crystal & symmetry & theory & remark & result \\
\hline
AsB$_4$P$_2$Sb & R3m, no. 160 & GGA-PBEsol & - & elastic constant C33 348.7 GPa; elastic constant C44 111.8 GPa; Poisson's ratio (Hill average) 0.159; Vickers hardness (empirical estimate) 18.76 GPa; longitudinal speed of sound in a polycrystal 8.153 km/s; transverse speed of sound in a polycrystal 5.193 km/s \\
CsO3Cl & R3m & GGA-PBEsol & - & elastic constant C33 17.95 GPa; elastic constant C44 8.52 GPa; Poisson's ratio (Hill average) 0.273; longitudinal speed of sound in a polycrystal 2.724 km/s; transverse speed of sound in a polycrystal 1.523 km/s; elastic Debye temperature 188.3 K \\
Ge$_6$PbSi & P3m1, no. 156 & GGA-PBEsol & - & elastic constant C33 117.6 GPa; elastic constant C44 28.66 GPa; Poisson's ratio (Hill average) 0.278; longitudinal speed of sound in a polycrystal 4.225 km/s; transverse speed of sound in a polycrystal 2.345 km/s; elastic Debye temperature 268.2 K \\
BaMgGa3 & I-4m2 & GGA-PBEsol & - & elastic constant C33 77.59 GPa; elastic constant C44 45.26 GPa; Poisson's ratio (Hill average) 0.223; longitudinal speed of sound in a polycrystal 4.113 km/s; transverse speed of sound in a polycrystal 2.457 km/s; elastic Debye temperature 284.6 K \\
PbGe3 & P-4m2 & GGA-PBEsol & - & elastic constant C33 77.75 GPa; elastic constant C44 35.52 GPa; Poisson's ratio (Hill average) 0.276; longitudinal speed of sound in a polycrystal 3.663 km/s; transverse speed of sound in a polycrystal 2.038 km/s; elastic Debye temperature 225.2 K \\
AgGaGeO4 & I-4 & GGA-PBEsol & - & elastic constant C33 80.23 GPa; elastic constant C44 25.94 GPa; Poisson's ratio (Hill average) 0.369; longitudinal speed of sound in a polycrystal 4.458 km/s; transverse speed of sound in a polycrystal 2.034 km/s; elastic Debye temperature 279.1 K \\
B$_6$Nb$_2$Ti & R$\bar{3}$m, no. 166 & GGA-PBEsol & - & elastic constant C33 483.4 GPa; elastic constant C44 259.7 GPa; Poisson's ratio (Hill average) 0.172; longitudinal speed of sound in a polycrystal 9.972 km/s; transverse speed of sound in a polycrystal 6.277 km/s; elastic Debye temperature 993.8 K \\
B$_6$Hf$_2$Si & P6/mmm, no. 191 & HSE & - & elastic constant C33 331.9 GPa; elastic constant C44 187.9 GPa; Poisson's ratio (Hill average) 0.167; longitudinal speed of sound in a polycrystal 7.061 km/s; transverse speed of sound in a polycrystal 4.465 km/s; elastic Debye temperature 686.0 K \\
Ca2Rh3As & R-3m & GGA-PBEsol & - & elastic constant C33 228.7 GPa; elastic constant C44 35.72 GPa; Drude plasma energy (mean over directions) 3.744 eV; Drude plasma energy (in the basal plane) 3.382 eV; Drude plasma energy (along c) 4.378 eV; resistivity times mean free path, ρλ (mean over directions) 15.68 10⁻¹⁶ Ω m² \\
AuCl$_5$Fr$_2$ & P4/mmm, no. 123 & HSE & doubtful: it relaxed to a cell whose proportions differ from the given one's by over 8% & elastic constant C33 21.79 GPa; elastic constant C44 0.94 GPa; Poisson's ratio (Hill average) 0.347; longitudinal speed of sound in a polycrystal 1.726 km/s; transverse speed of sound in a polycrystal 0.835 km/s; elastic Debye temperature 82.92 K \\
ScCuIn & P63/mmc & GGA-PBEsol & - & elastic constant C33 102.7 GPa; elastic constant C44 49.44 GPa; Drude plasma energy (mean over directions) 5.321 eV; Drude plasma energy (in the basal plane) 4.366 eV; Drude plasma energy (along c) 6.841 eV; resistivity times mean free path, ρλ (mean over directions) 9.626 10⁻¹⁶ Ω m² \\
BiNbSi & P4/nmm, no. 129 & GGA-PBEsol & - & elastic constant C33 191.3 GPa; elastic constant C44 101.8 GPa; Poisson's ratio (Hill average) 0.217; longitudinal speed of sound in a polycrystal 5.042 km/s; transverse speed of sound in a polycrystal 3.032 km/s; elastic Debye temperature 373.4 K \\
N$_3$Sc$_4$ & I4/mmm, no. 139 & GGA-PBEsol & - & elastic constant C33 338.0 GPa; elastic constant C44 125.0 GPa; Poisson's ratio (Hill average) 0.199; longitudinal speed of sound in a polycrystal 9.107 km/s; transverse speed of sound in a polycrystal 5.583 km/s; elastic Debye temperature 783.6 K \\
CTi$_2$Zr & P6$_3$/mmc, no. 194 & HSE & - & elastic constant C33 223.0 GPa; elastic constant C44 48.67 GPa; Poisson's ratio (Hill average) 0.275; longitudinal speed of sound in a polycrystal 6.567 km/s; transverse speed of sound in a polycrystal 3.660 km/s; elastic Debye temperature 487.1 K \\
Ba3MgAg2 & P4/mmm & HSE & - & elastic constant C33 33.43 GPa; elastic constant C44 12.46 GPa; Poisson's ratio (Hill average) 0.238; longitudinal speed of sound in a polycrystal 2.698 km/s; transverse speed of sound in a polycrystal 1.582 km/s; elastic Debye temperature 155.8 K \\
K4SSe & P4/mmm & GGA-PBEsol & - & elastic constant C33 33.66 GPa; elastic constant C44 8.39 GPa; Poisson's ratio (Hill average) 0.285; longitudinal speed of sound in a polycrystal 3.835 km/s; transverse speed of sound in a polycrystal 2.102 km/s; elastic Debye temperature 213.5 K \\